formula, symmetry, case, theory, remark, result
monoclinic Cd6SSe4Te, "Cm, #8", "neutral Te-on-Se antisite defect (site 1 of 4), 36-atom cell", r²SCAN, -, mean radial displacement of the defect's first coordination shell (positive outward) 0.135 Å; maximum atomic displacement in the host lattice 0.150 Å
MgZn2-type ScTc2, -, "neutral vacancy on the Tc sublattice (6-fold site), 36-atom cell, Sc-rich", PET-OMAD-S (machine-learned potential), -, defect formation energy 2.50 eV
rhombohedral Mg2GaBiO6, "R3, #146", "neutral vacancy on the Bi sublattice, 40-atom cell", r²SCAN, -, mean radial displacement of the defect's first coordination shell (positive outward) 0.188 Å; maximum atomic displacement in the host lattice 0.203 Å
tetragonal BaIrGe3, "I4mm, #107", "Ge-site Pb (4-fold site), 1 in 15", GGA-PBEsol, -, substitution energy 0.85 eV
rhombohedral Mg3CdZn2S6, "R3m, #160", "neutral vacancy on the Mg sublattice (site 2 of 3), 48-atom cell", DFT-LDA, "doubtful: the moment doesn't fit the electron count, so bands are partly filled on this k-mesh", cell spin magnetic moment 1.667 Bohr magnetons; maximum site-projected spin moment 0.466 Bohr magnetons
cubic ScZr3N, "Pm-3m, #221", "neutral vacancy on the Zr sublattice, 35-atom cell, from the pure elements", GGA-PBEsol, -, defect formation energy 3.37 eV
Ni5Si, Pmmn, -, r2SCAN+rVV10, -, V/N 10.3 A^3/atom
monoclinic Zr2TiN2, "C2/m, #12", -, GGA-PBEsol, -, softest optical mode frequency at q = 0 (negative if unstable) 171.3 cm-1